First-principles data

compound; space group; system; functional; remark; result
Co1 Cu1 O3; No. 148; Fe_Co, substitution level 1/8; BEEF-vdW; doubtful: the cells may be in different spin or electronic states, so their differences needn't come from the stated change; total magnetization of the cell 1.209 μ_B
Co1 Ho1 In5; No. 123; Ni_Co, substitution level 1/4; DFT-PBEsol; -; "a 4.514 Å; cell length c 7.373 Å; mean distance between the dopant and its 8 nearest neighbours 2.691 Å; relative variation of the volume per atom 0.238 %"